When Sc₄Y₃N₇ (space group C2/m, no. 12) (C2/m ordered phase, 52% dissimilar pairs) is calculated with LAK (remark: doubtful: it includes the strain energy of another functional's geometry), the energy relative to the C2/m ordering with 48% unlike pairs is 9.003 meV/atom.
When a sheet of HfSn2S5Se (-1.5% biaxial strain in its plane) is calculated with MACE-MPA-0 (machine-learned potential), the elastic strain energy is 5.276 meV/atom and the average in-plane stress (tensile positive) is -1.456 N/m.
When ordered BaZr₀.₅Ti₀.₅O₃ (space group P4/mmm, no. 123) (uniaxially strained by +1% along [110]) is calculated with PET-MAD-S 1.6 (machine-learned potential), the elastic strain energy is 1.114 meV/atom and the uniaxial stress (+ tensile, − compressive) is 2.535 GPa.
When V₄HfC₃ (space group P6₃/mmc, no. 194) (uniaxially strained by +2% along [0001]) is calculated with r2SCAN meta-GGA, the a is 2.931 Å, the unit cell dimension c is 24.33 Å, the ρ is 7.676 g/cc, the average nearest-neighbor distance ⟨d_NN⟩ is 2.153 Å, the shortest bond length from C to its first coordination sphere is 2.002 Å and the longest C–X distance (X = first-shell neighbor) is 2.099 Å.